DFT results

Formula & Symmetry & Case & Theory & Remark & Result & measured \\
\hline
trigonal ordered GaTe$_{0.5}$Se$_{0.5}$ & P-3m1, #164 & 2D sheet, 4-layer & PBE+D3(BJ) & - & cleavage energy 0.35 J m⁻² & - \\
monoclinic ordered Zr$_{0.5}$Ti$_{0.5}$Se$_{2}$ & P2/m, #10 & 2D sheet, 2-layer & vdW-DF-C09 & doubtful & E$_{vac}$ − E$_{F}$ 5.43 eV & - \\
trigonal Pt$_{2}$Al$_{3}$ intermetallic & P-3m1, #164 & - & r²SCAN+D3(BJ) & - & mean density of states in a window of roughly ±0.4 eV centred on E$_{F}$ 0.178 states/eV per atom & - \\
tetragonal Fe$_{3}$Co$_{2}$Al intermetallic & P4/mmm, #123 & - & EAM (force field) & - & Voigt–Reuss–Hill shear modulus 48.52 GPa; isotropic Young's modulus in the Voigt–Reuss–Hill (VRH) scheme 127.9 GPa; elastic constant C$_{11}$ 200.8 GPa; elastic constant C$_{12}$ 133.8 GPa; elastic constant C$_{13}$ 117.2 GPa; elastic constant C$_{33}$ 102.2 GPa & - \\
orthorhombic cesium rubidium sulfide CsRbS$_{3}$ & Cmc2$_{1}$, #36 & - & PBEsol & - & electron effective mass m* 0.67 m0 & - \\
4H-stannic sulfide & - & 2D sheet, 2-layer & PBE+D3(BJ) & - & E$_{vac}$ − E$_{CBM}$ 5.25 eV & SnS2 (P-3m1): electron affinity = 4.16 eV (single crystal, 300 K, slight surface contamination, possible band bending, XPS and IPES) \\
AuAg3Cu8Sn4 & Cm & neutral Ag-on-Cu antisite (site 6 of 6), 32-atom cell & PBE & - & mean density of states in a window of roughly ±0.4 eV centred on E$_{F}$ 0.301 states/eV per atom & - \\
rhombohedral indium gallium sulfide InGaS$_{3}$ & R3c, #161 & - & PBEsol & - & elastic constant C$_{13}$ 53.85 GPa; elastic constant C$_{33}$ 128.0 GPa; elastic constant C$_{44}$ 19.54 GPa; ν$_{VRH}$ 0.358; longitudinal acoustic velocity (polycrystalline average) 5.124 km s⁻¹; transverse wave speed c$_{T}$ in a polycrystalline solid 2.407 km s⁻¹ & - \\